We ran r2SCAN+rVV10 on rhombohedral Rb3C6H2 (R-3m) and found that its net magnetic moment is 0.0 μB per atom.

When tetragonal Au4CaMg2 (I4/mmm) is calculated with DFT (PBEsol), the resistivity at 300 K of a square wire 8 nm wide is 26.1 μΩ cm.

When rhombohedral Bi2CdPb (R-3m) is calculated with r2SCAN+rVV10, the formation energy is 0.1 eV per atom.

When monoclinic AgAsO5Ti (P21/c) is calculated with DFT (r2SCAN), the formation energy is -1.9 eV per atom.